Calculated properties

compound, case, method, remark, result
amorphous In-Zn oxide (In:Zn = 1:5), "Zn atom (with a share of the trapped electrons; neighbours O at 2.00, 2.03 and 2.06 Å; nearest metal Zn at 2.53 Å; 1.88 Å from the defect) at an O vacancy holding one H (charge -1; as H on metal; the missing O was bonded to 4 Zn; nearest metals Zn at 1.7 Å, Zn at 1.8 Å, Zn at 1.9 Å, Zn at 2.1 Å and Zn at 3.2 Å)", LAK on r²SCAN geometries, "such values missed their lab check; a learned potential made the glass; it may ionize in a larger cell; metals trap two of the electrons, and in HSE06 such forms are almost never as stable as charge +1", C_Q (e²qQ/h) of ⁶⁷Zn -12.8 MHz; EFG asymmetry parameter η 0.22
amorphous In-Zn oxide (In:Zn = 1:3), "Zn atom (neighbours O at 1.92, 1.94 and 2.01 Å; H at 1.70 Å; nearest metal Zn at 2.70 Å; 1.7 Å from the defect) at an O vacancy holding one H (charge +1; as H on metal; the missing O was bonded to 2 In and 2 Zn; nearest metals Zn at 1.9 Å, Zn at 2.2 Å, In at 2.4 Å, In at 2.4 Å and Zn at 3.1 Å)", LAK on r²SCAN geometries, such values missed their lab check; a learned potential made the glass, C_Q (e²qQ/h) of ⁶⁷Zn -11.3 MHz; EFG asymmetry parameter η 0.52
a-GaZnO (Ga:Zn = 1:1), "Zn atom (bonded to 4 O; 3.57 Å from the defect) at an O vacancy with one H 2.2 Å away (charge -1; as H on metal; the missing O was bonded to 2 Ga and 2 Zn; the metals nearest to the vacant site are Ga at 1.4 Å, Ga at 1.6 Å, Zn at 2.1 Å, Zn at 2.6 Å and Zn at 2.7 Å)", r2SCAN, such values missed their lab check; a learned potential made the glass; metals trap two of the electrons, C_Q (e²qQ/h) of ⁶⁷Zn -13.0 MHz; EFG asymmetry parameter η 0.61
amorphous indium gallium zinc oxide with an atomic ratio of In:Ga:Zn = 2:1:3, "Zn atom (bonded to 4 O; to 5 O without the defect; 3.95 Å from the defect) at an O vacancy holding one H (charge +1; as H on metal; the missing O was bonded to 1 Ga and 3 Zn; nearest metals Zn at 1.8 Å, Zn at 2.0 Å, Zn at 2.3 Å, Ga at 2.9 Å and Zn at 3.4 Å)", HSE06 on r²SCAN geometries, such values missed their lab check; a learned potential made the glass, C_Q (e²qQ/h) of ⁶⁷Zn 27.2 MHz
a-InGaZnO4, "Zn atom (bonded to 4 O; 3.84 Å from the defect) at an O vacancy (charge +2; the missing O was bonded to 1 In, 1 Ga and 2 Zn; nearest metals Zn at 2.2 Å, Zn at 2.4 Å, Ga at 2.5 Å, In at 2.6 Å and Ga at 3.5 Å)", r2SCAN, such values missed their lab check; a learned potential made the glass, C_Q (e²qQ/h) of ⁶⁷Zn -21.0 MHz; EFG asymmetry parameter η 0.72
amorphous indium gallium zinc oxide with an atomic ratio of In:Ga:Zn = 1:3:2, "Zn atom (bonded to 5 O; 3.30 Å from the defect) at an O vacancy (charge +2; the missing O was bonded to 2 Ga and 1 Zn; nearest metals Ga at 1.9 Å, Zn at 2.1 Å, Ga at 2.6 Å, Ga at 3.2 Å and Zn at 3.3 Å)", r2SCAN, "such values missed their lab check; a learned potential made the glass; the sign means little, as η is near 1", C_Q (e²qQ/h) of ⁶⁷Zn -11.0 MHz; EFG asymmetry parameter η 0.95
a-GaZnO (Ga:Zn = 1:5), "Zn atom (bonded to 4 O; 2.77 Å from the defect) at interstitial H (charge -1; as a hydroxyl; nearest metals Zn at 2.3 Å, Zn at 2.5 Å, Zn at 2.8 Å, Zn at 3.0 Å and Zn at 3.4 Å)", LAK on r²SCAN geometries, "such values missed their lab check; a learned potential made the glass; metals trap two of the electrons, and in HSE06 such forms are almost never as stable as charge +1; includes a lasting rearrangement of the glass", C_Q (e²qQ/h) of ⁶⁷Zn 25.1 MHz
a-GaZnO (Ga:Zn = 2:1), "Zn atom (bonded to 4 O; 4.00 Å from the defect) at an O vacancy with one H 2.3 Å away (charge -1; as H on metal; the missing O was bonded to 2 Ga and 1 Zn; the metals nearest to the vacant site are Zn at 1.2 Å, Ga at 1.7 Å, Ga at 2.5 Å, Ga at 3.0 Å and Ga at 3.1 Å)", LAK on r²SCAN geometries, such values missed their lab check; a learned potential made the glass; metals trap two of the electrons, C_Q (e²qQ/h) of ⁶⁷Zn 52.5 MHz
amorphous indium gallium zinc oxide with an atomic ratio of In:Ga:Zn = 5:1:6, "Zn atom (bonded to 5 O; 3.57 Å from the defect) at interstitial H (charge -1; as H on metal; nearest metals Zn at 1.6 Å, Zn at 1.7 Å, In at 3.1 Å, In at 3.4 Å and Zn at 3.4 Å)", HSE06 on r²SCAN geometries, such values missed their lab check; a learned potential made the glass; usually not the lowest form at this charge; includes a lasting rearrangement of the glass, C_Q (e²qQ/h) of ⁶⁷Zn -24.9 MHz
amorphous indium gallium zinc oxide with an atomic ratio of In:Ga:Zn = 1:4:1, "Zn atom (bonded to 5 O at 1.97 to 2.19 Å), pristine, quenched model 4", r2SCAN, such values missed their lab check; a learned potential made the glass, C_Q (e²qQ/h) of ⁶⁷Zn 20.6 MHz; EFG asymmetry parameter η 0.55
a-GaZnO (Ga:Zn = 1:2), "Zn atom (bonded to 4 O at 1.93 to 2.09 Å), pristine, quenched model 6", HSE06 on r²SCAN geometries, "such values missed their lab check; a learned potential made the glass; the sign means little, as η is near 1", C_Q (e²qQ/h) of ⁶⁷Zn 16.2 MHz
a-InZnO (In:Zn = 1:2), "Zn atom (bonded to 4 O; 3.33 Å from the defect) at an O vacancy (charge +2; the missing O was bonded to 2 In and 2 Zn; nearest metals In at 2.4 Å, In at 2.4 Å, Zn at 2.5 Å, Zn at 2.5 Å and Zn at 2.8 Å)", HSE06 on r²SCAN geometries, such values missed their lab check; a learned potential made the glass; includes a lasting rearrangement of the glass, C_Q (e²qQ/h) of ⁶⁷Zn 16.0 MHz
a-InZnO (In:Zn = 5:1), "Zn atom (bonded to 4 O; 2.65 Å from the defect) at an O vacancy (charge 0; the missing O was bonded to 2 In and 2 Zn; nearest metals In at 1.6 Å, Zn at 1.9 Å, In at 2.2 Å, Zn at 2.7 Å and In at 3.8 Å)", HSE06 on r²SCAN geometries, such values missed their lab check; a learned potential made the glass; it may ionize in a larger cell, C_Q (e²qQ/h) of ⁶⁷Zn 37.2 MHz
amorphous In-Ga-Zn oxide (In:Ga:Zn = 10:1:1), "Zn atom (bonded to 4 O; 2.08 Å from the defect) at an O vacancy (charge 0; the missing O was bonded to 2 Ga and 1 Zn; nearest metals Ga at 1.5 Å, Ga at 1.7 Å, Zn at 2.1 Å, Ga at 3.2 Å and In at 3.5 Å)", HSE06 on r²SCAN geometries, such values missed their lab check; a learned potential made the glass; it may ionize in a larger cell, C_Q (e²qQ/h) of ⁶⁷Zn 22.3 MHz
amorphous indium gallium zinc oxide with an atomic ratio of In:Ga:Zn = 1:3:6, "Zn atom (bonded to 4 O; 3.79 Å from the defect) at an O vacancy holding one H (charge +1; as H on metal; the missing O was bonded to 1 In, 1 Ga and 2 Zn; nearest metals Zn at 1.9 Å, Zn at 2.0 Å, Ga at 2.4 Å, In at 2.4 Å and Zn at 2.9 Å)", LAK on r²SCAN geometries, such values missed their lab check; a learned potential made the glass, C_Q (e²qQ/h) of ⁶⁷Zn 24.3 MHz
a-GaZnO (Ga:Zn = 5:1), "Zn atom (bonded to 4 O at 1.92 to 1.99 Å), pristine, quenched model 6", HSE06 on r²SCAN geometries, such values missed their lab check; a learned potential made the glass, C_Q (e²qQ/h) of ⁶⁷Zn -15.7 MHz